First-principles data

yttrium manganese boride (YMn4B4) [P2/c, No. 13]
functional: r2SCAN meta-GGA
electrons per atom (filled shells, Y 4d): 2.0
band centre from the Fermi level (filled shells, Y 4d): -3.11 eV
electrons per atom (filled shells, Mn 3d): 5.8
band centre from the Fermi level (filled shells, Mn 3d): -2.37 eV
electrons per atom (filled shells, B 2p): 2.7
band centre from the Fermi level (filled shells, B 2p): -3.82 eV